Calculated properties

KBaAs (F-43m) | DFT-PBEsol | birefringence (extraordinary less ordinary index) 0.000
NiRhCu$_8$ (No. 10) | DFT-PBEsol | mean distance from Ni to its 12 nearest neighbours 2.539 Å | mean distance from Rh to its 12 nearest neighbours 2.550 Å